Calculated properties

Task: estimate the r²SCAN+rVV10 result for KNa2SbCl6 (R3).
Answer: mean Bader charge (K) 0.87 e, mean Bader charge (Na) 0.88 e, mean Bader charge (Sb) 1.71 e and mean Bader charge (Cl) -0.72 e

Task: estimate the r²SCAN result for TiFeP (P-62m).
Answer: mean Bader charge (Ti) 1.43 e, mean Bader charge (Fe) 0.04 e and mean Bader charge (P) -1.47 e

Task: estimate the r²SCAN+rVV10 result for Ba2CuAgN (P21/m).
Answer: mean Bader charge (Ba) 1.27 e, mean Bader charge (Cu) -0.10 e, mean Bader charge (Ag) -0.82 e and mean Bader charge (N) -1.62 e

Task: estimate the r²SCAN+rVV10 result for C12H8N2O9P2VZn2 (P-1, #2).
Answer: mean Bader charge (O) -1.43 e

Q: What does r²SCAN+rVV10 give for KSrP (Pnma)?
A: The mean Bader charge (K) is 0.72 e, the mean Bader charge (Sr) is 1.36 e and the mean Bader charge (P) is -2.08 e.

Task: estimate the r²SCAN result for Y2Co2GeC (Immm, #71).
Answer: mean Bader charge (Y) 1.72 e, mean Bader charge (Co) -0.55 e, mean Bader charge (Ge) -0.73 e and mean Bader charge (C) -1.61 e

Task: estimate the r²SCAN result for TiAgB (P-3m1).
Answer: mean Bader charge (Ti) 1.34 e, mean Bader charge (Ag) -0.43 e and mean Bader charge (B) -0.92 e

Task: estimate the r²SCAN result for wurtz-stannite Li2CdSiS4.
Answer: mean Bader charge (Li) 0.89 e, mean Bader charge (Cd) 0.96 e, mean Bader charge (Si) 2.72 e and mean Bader charge (S) -1.36 e

Task: estimate the r²SCAN result for Ca2PtZn2 (C2/c, #15).
Answer: mean Bader charge (Ca) 1.36 e, mean Bader charge (Pt) -1.89 e and mean Bader charge (Zn) -0.41 e

Task: estimate the r²SCAN+rVV10 result for NaYbSe2 (P63/mmc, #194).
Answer: mean Bader charge (Na) 0.86 e, mean Bader charge (Yb) 1.76 e and mean Bader charge (Se) -1.31 e

Task: estimate the r²SCAN result for CaPdCuGa (R3m).
Answer: mean Bader charge (Ca) 1.42 e, mean Bader charge (Pd) -1.08 e, mean Bader charge (Cu) -0.38 e and mean Bader charge (Ga) 0.04 e

Task: estimate the r²SCAN+rVV10 result for C18H14AuCl2PS (P-1, #2).
Answer: mean Bader charge (Au) 0.61 e, mean Bader charge (C) -0.15 e, mean Bader charge (P) 2.56 e, mean Bader charge (H) 0.08 e, mean Bader charge (S) -0.56 e and mean Bader charge (Cl) -0.52 e

Q: What does r²SCAN+U give for Ba2LaNpO6 (P21/c, #14)?
A: The mean Bader charge (Ba) is 1.57 e, the mean Bader charge (La) is 2.11 e, the mean Bader charge (Np) is 2.65 e and the mean Bader charge (O) is -1.32 e.

Task: estimate the r²SCAN result for LiNbO2F2 (P21/c, #14).
Answer: mean Bader charge (Li) 0.92 e, mean Bader charge (Nb) 2.95 e, mean Bader charge (O) -1.16 e and mean Bader charge (F) -0.78 e

Task: estimate the r²SCAN+rVV10 result for RbK2In3I6 (C2/m, #12).
Answer: mean Bader charge (Rb) 0.81 e, mean Bader charge (K) 0.82 e, mean Bader charge (In) 0.64 e and mean Bader charge (I) -0.73 e

Q: What does r²SCAN give for B2 TmIr?
A: The mean Bader charge (Tm) is 1.61 e and the mean Bader charge (Ir) is -1.61 e.

Q: What does r²SCAN+rVV10 give for Cs2PbSnI6 (P4/mmm, #123)?
A: The mean Bader charge (Cs) is 0.88 e, the mean Bader charge (Pb) is 0.98 e, the mean Bader charge (Sn) is 0.98 e and the mean Bader charge (I) is -0.62 e.

Q: What does r²SCAN+rVV10 give for Ba5SbP2 (I4/mcm, #140)?
A: The mean Bader charge (Ba) is 1.17 e, the mean Bader charge (Sb) is -1.96 e and the mean Bader charge (P) is -1.87 e.

Task: estimate the r²SCAN result for La4Co2Cu (Cmcm).
Answer: mean Bader charge (La) 1.00 e, mean Bader charge (Co) -1.38 e and mean Bader charge (Cu) -1.24 e

Q: What does r²SCAN+rVV10 give for K2ReS4 (P21/m)?
A: The mean Bader charge (K) is 0.84 e, the mean Bader charge (Re) is 1.34 e and the mean Bader charge (S) is -0.75 e.

Task: estimate the r²SCAN result for CaPtSi (Pnma).
Answer: mean Bader charge (Ca) 1.38 e, mean Bader charge (Pt) -1.63 e and mean Bader charge (Si) 0.25 e

Task: estimate the r²SCAN result for Sc2TiPtN (P4/mmm, #123).
Answer: mean Bader charge (Sc) 1.64 e, mean Bader charge (Ti) 1.43 e, mean Bader charge (Pt) -2.73 e and mean Bader charge (N) -1.97 e

Q: What does r²SCAN+rVV10 give for Rb3GdBr6 (C2)?
A: The mean Bader charge (Rb) is 0.85 e, the mean Bader charge (Gd) is 2.02 e and the mean Bader charge (Br) is -0.76 e.

Task: estimate the r²SCAN+rVV10 result for CsYbTe4 (P4/nbm).
Answer: mean Bader charge (Cs) 0.77 e, mean Bader charge (Yb) 1.59 e and mean Bader charge (Te) -0.59 e

Q: What does r²SCAN give for Sc3Zn5 (I4/mmm, #139)?
A: The mean Bader charge (Sc) is 1.42 e and the mean Bader charge (Zn) is -0.85 e.

Task: estimate the r²SCAN result for Mg4Pd5Cu (P4/mmm, #123).
Answer: mean Bader charge (Mg) 1.59 e, mean Bader charge (Pd) -1.29 e and mean Bader charge (Cu) 0.11 e

Q: What does r²SCAN+U give for Sr2ScCrO6 (C2/m)?
A: The mean Bader charge (Sr) is 1.63 e, the mean Bader charge (Sc) is 2.06 e, the mean Bader charge (Cr) is 2.23 e and the mean Bader charge (O) is -1.26 e.

Q: What does r²SCAN give for Ba2AuIn (P21/m)?
A: The mean Bader charge (Ba) is 1.15 e, the mean Bader charge (Au) is -1.35 e and the mean Bader charge (In) is -0.94 e.

Task: estimate the r²SCAN result for PdGeF6 (P-31c, #163).
Answer: mean Bader charge (Pd) 1.43 e, mean Bader charge (Ge) 2.81 e and mean Bader charge (F) -0.71 e

Q: What does r²SCAN give for Rh4Cu5 (I4/mmm, #139)?
A: The mean Bader charge (Rh) is -0.18 e and the mean Bader charge (Cu) is 0.14 e.

Q: What does r²SCAN give for BaCa12 (I4/mmm)?
A: The mean Bader charge (Ba) is 1.10 e.

Q: What does r²SCAN give for ScMnPdPt (F-43m)?
A: The mean Bader charge (Sc) is 1.67 e, the mean Bader charge (Mn) is 0.83 e, the mean Bader charge (Pd) is -0.91 e and the mean Bader charge (Pt) is -1.59 e.